DFT results

| Crystal | Space group | System | Method | Remark | Number density of defects degrading the 300 K lattice thermal conductivity by 10% [cm^-3] | Number density of defects degrading the 300 K lattice thermal conductivity by 50% [cm^-3] |
|---|---|---|---|---|---|---|
| α-alumina | R-3c | Fe interstitial defect, q = +1, 3 unpaired e⁻, directional avg., excl. free-carrier scattering | PBEsol (partly with r2SCAN force constants) + T-matrix and Boltzmann transport | the same calculation in r2SCAN missed its lab check on dopants that give free carriers; the defect's scattering is probably a little low; leaves out scattering by the defect's spin or reorientation; sensitive to a small gap between the defect's levels | 2.2e+19 | 3.5e+20 |
| indium gallium zinc oxide | R3m | Sr dopant on a Ga site, ordered cell, q = -1, no phonon-electron scattering, isotropic average | HSE06 (partly with r2SCAN force constants) + T-matrix and Boltzmann transport | the same calculation in r2SCAN missed its lab check on dopants that give free carriers; the defect's scattering is probably a little low; the real, disordered material conducts heat much less well | 2.6e+19 | 7.5e+20 |
| beta-silicon nitride | - | P interstitial defect, charge state +2, 1 unpaired electron, free-carrier scattering neglected, directionally averaged | PBEsol (partly with r2SCAN force constants) + T-matrix and Boltzmann transport | the same calculation in r2SCAN missed its lab check on dopants that give free carriers; the defect's scattering is probably a little low; leaves out scattering by the defect's spin or reorientation; this method makes the pure crystal's conductivity far too high; a defect's relative effect may be much too large | 8.3e+18 | 1.1e+20 |
| 3C-silicon carbide | - | Fe dopant on a C site, q = +3, spin moment 3 μB, Fe relaxed off-site into an interstitial-vacancy-like configuration, without phonon-carrier scattering | HSE06 (partly with r2SCAN force constants) + T-matrix and Boltzmann transport | the same calculation in r2SCAN missed its lab check on dopants that give free carriers; the defect's scattering is probably a little low; leaves out scattering by the defect's spin or reorientation; may not be converged in the phonon mesh; from a small supercell, whose images affect the defect strongly | 1.8e+18 | 3.1e+19 |